r²SCAN gives K2TiF6 (P63mc) a largest longitudinal piezoelectric stress constant of 0.25 C/m², a longitudinal d_max of 5.3 pC/N, a largest shear piezoelectric strain coefficient of 3.2 pC/N, a hydrostatic d coefficient magnitude of 6.8 pC/N, a piezoelectric voltage constant g33 maximized over crystal orientation of 84.1 mV m/N and a max. thickness-mode k² of 2.4 %.

r²SCAN+rVV10 and r²SCAN predicts that La3AgSnSe7 (P63) has a 11 component of the elastic stiffness tensor in Voigt notation of 93.4 GPa, a 12 component of the elastic stiffness tensor in Voigt notation of 31.0 GPa, a 13 component of the elastic stiffness tensor in Voigt notation of 42.5 GPa, a 33 component of the elastic stiffness tensor in Voigt notation of 81.8 GPa and a 44 component of the elastic stiffness tensor in Voigt notation of 29.5 GPa.

r²SCAN and HSE06 predicts that CrN₂Sc (R3̄m) has a highest polar LO phonon frequency of 718 cm^-1.

r²SCAN+rVV10 predicts that mitrofanovite Pt₃Te₄ (R3̄m) has a slope of ω(P) for the highest-energy phonon of 2.9 cm-1/GPa, a mode Grüneisen parameter of the highest-frequency phonon of 0.89, a minimum mode Grüneisen parameter γ_min (ω ≥ 50 cm-1) of 0.15 and a bulk modulus of elasticity of 54 GPa.

Measurements on SiP2O7 (AIII, monoclinic, P21/c) find a density of 3.046 g/cm³ (single crystal, X-ray density, X-ray diffraction). r²SCAN predicts that monoclinic silicon pyrophosphate has an energy above hull (E_hull) of 0.0 meV/atom, a cohesive energy of 5.64 eV atom⁻¹ and a ρ_calc of 3.08 g/cm³.

r²SCAN gives Bi₂O₆Sr (P3̄1m) (at 300 K) a 3rd-order/2nd-order force ratio in percent for thermal displacements with classical statistics of 15, a 4ph percentage of the scattering rate of heat-carrying modes of 5 and a percent of lattice heat conduction due to interband phonon tunneling of 3.

When Sr2FeMoO6 (tetragonal double perovskite, I4/m) is measured, the saturation magnetisation is 0.251 T (room-temperature value implied). r²SCAN predicts that cubic SFMO has a spontaneous magnetization of 0.38 T and a spin polarization at EF of -100 %.

r²SCAN predicts that NbO₁₂P₃Zr (R3c) has a √⟨u²⟩ per Cartesian component for Zr at 298 K of 0.070 Å, a √⟨u²⟩ per Cartesian component for Nb at 298 K of 0.065 Å, a √⟨u²⟩ per Cartesian component for P at 298 K of 0.076 Å and a √⟨u²⟩ per Cartesian component for O at 298 K of 0.122 Å.